First-principles data

compound & space group & system & method & remark & result \\
\hline
NH2/H-terminated Si(100)-(2×1) (one of each per dimer, all NH2 on the same side of the dimer row) & - & F atom (in F4S, which has no bond to the surface; bonded to S; one of 2 alike) of reacted SF6 (split into F4S (with no bond to the surface) and 2 × F (on Si)), coverage = 0.85/nm2 & HSE06 ΔSCF on r²SCAN+rVV10 geometries & not checked against measurements; other products may be lower; less sure, as electrons probably drifted into a level that the hole pulls down & F 1s BE shift (reference: F attached to S in SF6 vapor) -2.42 eV \\
hydroxylated m-HfO2(001) slab with 7.6 bridge-bonded OH per nm² of surface & - & F atom (bonded to Mo; F-Mo 1.85 Å; one of 3 alike) of intact adsorbed MoF6, coverage = 0.95/nm2 & r²SCAN ΔSCF on r²SCAN+rVV10 geometries & not checked against measurements; at best metastable, as a reacted form is lower; less sure, as electrons probably drifted into a level that the hole pulls down & F 1s BE shift (reference: F attached to Mo in MoF6 vapor) -3.57 eV; final-state effect on the F 1s core-electron binding energy shift from F bonded to Mo in gaseous MoF6 -1.46 eV \\
bare β-Si3N4(0001) & - & F atom (in C2F2; bonded to C; F-C 1.35 Å) of reacted hexafluorobutadiene (split into C2F3 (on N and Si), C2F2 (on N and Si) and F (on Si)), coverage 0.67 per nm² & r²SCAN ΔSCF on r²SCAN+rVV10 geometries & not checked against measurements; the surface is metastable, as it has a lower form; other products may be lower & F 1s BE shift from gas-phase C4F6 F bonded to C with a 1.35 Å F–C bond -1.69 eV; initial-state part of the F 1s shift (relative to F bonded to C in gaseous C4F6, F-C 1.35 Å) -0.40 eV; final-state (screening) part of the F 1s shift (relative to F bonded to C in gaseous C4F6, F-C 1.35 Å) -1.29 eV \\
adsorbate-free cubic-phase TaN(100) with structural distortion & - & F atom (bonded to C; one of 6 alike) of intact adsorbed hexafluoroacetylacetone (enol), coverage = 0.65/nm2 & PBEsol ΔSCF on r²SCAN+rVV10 geometries & not checked against measurements; the thin slab distorts; the surface is metastable, as it has a lower form; the slab is probably too thin, so it may be 0.4 eV off & core-level F 1s binding-energy shift (relative to F bonded to C in gaseous Hhfac, a mean over 6 such atoms, after adding the adsorbate-free surface's work function) -2.75 eV \\
Si0.5Ge0.5(100) surface with OH bound to the Si atom and H to the Ge atom of each dimer, on alternating sides of the row & - & F atom (in F4S, which has no bond to the surface; bonded to S; accepting an H bond from O; one of 2 alike) of reacted SF6 (split into F4S (with no bond to the surface) and 2 × F (on Si)), coverage = 0.82/nm2 & PBEsol ΔSCF on r²SCAN+rVV10 geometries & not checked against measurements; one random arrangement of the alloy; other products may be lower; less sure, as electrons probably drifted into a level that the hole pulls down & F 1s BE shift (reference: F attached to S in SF6 vapor) -4.82 eV \\
bare (110)-oriented tungsten surface & - & F atom (bonded to C, and to W of the surface) of intact adsorbed hexafluoroacetylacetone (enol), coverage = 0.88/nm2 & PBEsol ΔSCF on r²SCAN+rVV10 geometries & not checked against measurements & core-level F 1s binding-energy shift (relative to F bonded to C in gaseous Hhfac, a mean over 3 such atoms, after adding the adsorbate-free surface's work function) -2.35 eV \\
Ir(111), with a quarter layer of O in fcc hollows (2×2) & - & F atom (bonded to Ta, and to Ir of the surface; one of 2 alike) of intact adsorbed TaF5, coverage 0.98 per nm² & r²SCAN ΔSCF on r²SCAN+rVV10 geometries & not checked against measurements; a bond of the surface opens & ΔE_B(F 1s) + Φ(adsorbate-free surface), relative to the average over 5 F bonded to Ta in gaseous TaF5 -3.78 eV; initial-state part of the F 1s shift (relative to F bonded to Ta in gaseous TaF5, a mean over 5 such atoms, after adding the adsorbate-free surface's work function) -0.84 eV; final-state (screening) part of the F 1s shift (relative to F bonded to Ta in gaseous TaF5, a mean over 5 such atoms, after adding the adsorbate-free surface's work function) -2.94 eV \\
gaseous octafluorocyclobutane (C4F8) & - & F atom (bonded to C; one of 8 alike), isolated molecule & all-electron r²SCAN ΔSCF on r²SCAN+rVV10 geometries & - & F 1s BE shift (reference: F attached to H in HF vapor) 0.40 eV \\
beta-Ga2O3 & C2/m & Be on Ga's site next to F on O's site, charge 0, on the Ga site with 4 O at 1.84 to 1.87 Å and the O site with 3 Ga at 1.84 to 1.94 Å, atom: F with 2 Ga at 2.02 Å, 1 Be at 2.31 Å and 1 O at 2.59 Å, part of the defect & r²SCAN ΔSCF & such values missed their lab check, which had only other elements & F 1s core-level binding energy shift relative to substitutional F on the O site in charge state +1 -1.34 eV; initial-state contribution to the F 1s core-level shift relative to substitutional F on the O site in charge state +1 -1.39 eV; final-state contribution to the F 1s core-level shift relative to F on the O site in charge state +1 0.05 eV \\
clean (101) face of TiO2 in the anatase structure & - & F atom (bonded to N; one of 3 alike) of intact adsorbed NF3, coverage = 0.86/nm2 & HSE06 ΔSCF on r²SCAN+rVV10 geometries & not checked against measurements; at best metastable, as a reacted form is lower; less sure, as electrons probably drifted into a level that the hole pulls down & F 1s BE shift (reference: F attached to N in NF3 vapor) -0.69 eV \\
clean (0001) surface of hexagonal La2O3 & - & F atom (in F4S; bonded to S; F-S 1.58 Å) of reacted SF6 (split into F4S (on La) and 2 × F (on La)), coverage = 0.83/nm2 & r²SCAN ΔSCF on r²SCAN+rVV10 geometries & not checked against measurements; other products may be lower; a little less sure, as it converged slowly & F 1s BE shift (reference: F attached to S in SF6 vapor) -2.12 eV; final-state effect on the F 1s core-electron binding energy shift from F bonded to S in gaseous SF6 -1.86 eV \\
4H-SiC & P63mc & F on C's site next to Mg on Si's site, 4H polytype, charge -1, on the C site with 4 Si at 1.89 Å and the Si site with 4 C at 1.89 to 1.90 Å, atom: F with 1 Si at 1.64 Å and 1 Mg at 1.90 Å, part of the defect & PBEsol ΔSCF on r²SCAN geometries & such values missed their lab check, which had only other elements & F 1s core-level binding energy shift relative to substitutional F on the C site in charge state +1 -1.16 eV \\
gallium nitride GaN & - & substitutional beryllium impurity at the gallium site next to a substitutional fluorine impurity at the nitrogen site (Be_Ga–F_N), charge +1, atom: F with 3 Ga at 2.10 to 2.15 Å and 1 Be at 2.60 Å, part of the defect & HSE06 ΔSCF on r²SCAN geometries & such values missed their lab check, which had only other elements & F 1s core-level binding energy shift relative to substitutional F on the N site in charge state +2 -0.59 eV \\
pristine AlN(10-10) & - & F atom (bonded to Al of the surface; one of 2 alike) of reacted XeF2 (split into Xe (on Al) and 2 × F (on Al)), coverage = 1.08/nm2 & PBEsol ΔSCF on r²SCAN+rVV10 geometries & not checked against measurements; other products may be lower & F 1s BE shift (reference: F attached to Xe in XeF2 vapor) -2.47 eV \\
bare (0001)-oriented cobalt surface & - & F atom (bonded to W, and to 2 Co of the surface) of intact adsorbed WF6, coverage = 1.19/nm2 & RPBE ΔSCF on r²SCAN+rVV10 geometries & not checked against measurements; partly dissociated, with a bond stretched by over 18% & F 1s BE shift (after adding the work function of the surface without adsorbates, reference: F attached to W in WF6 vapor) -4.72 eV \\
gaseous tantalum pentafluoride (TaF5) & - & F atom (bonded to Ta; F-Ta 1.84 Å; one of 3 alike), free gas-phase molecule & all-electron r²SCAN ΔSCF on r²SCAN+rVV10 geometries & its lab check passed, but lacked some of these elements & F 1s BE shift (reference: F attached to H in HF vapor) -0.82 eV \\